Calculated properties

compound, method, remark, Δ_rH(298 K) [kJ/mol], "Δ_rG(100 °C, 1 bar) [kJ/mol]", "Δ_rG(200 °C, 1 bar) [kJ/mol]", "Δ_rG(300 °C, 1 bar) [kJ/mol]", "Δ_rG(400 °C, 1 bar) [kJ/mol]"
the gas-phase ligand exchange Ta((CH3)3CN)(N(CH3)2)3 + BCl3 → Ta((CH3)3CN)(N(CH3)2)2Cl + BCl2N(CH3)2, ωB97M-V//ωB97X-D3(BJ), not checked against measurements, -159.1, -163.8, -165.1, -166.4, -167.6